DFT results

PET-OMAD-S (machine-learned potential) predicts that BeSnGe2P4 in I-4 has a lowest Γ-point phonon frequency excluding acoustic modes (imaginary reported as negative) of 40.48 cm-1.